Task: estimate the HSE06 result for W$_{\mathrm{i}}$ in rhombohedral Sb$_{2}$Te$_{3}$ (remark: this charge state isn't settled).
Answer: nearest-neighbor W-Sb distance (charge state +2) 2.72 angstrom